Calculated properties

Task: estimate the HSE06 hybrid DFT result for interstitial Zn (Znᵢ) in Al₇BN₈ in Cm (ordered alloy, chemical potentials referenced to the elemental phases) (remark: a lower state may be missing; not checked against measurements).
Answer: formation energy (EF = Eg/2) 3.43 eV, equilibrium charge state for a mid-gap Fermi level 2 e, formation energy at the VBM for charge state +2 -1.63 eV and formation energy at the VBM for charge state 0 4.64 eV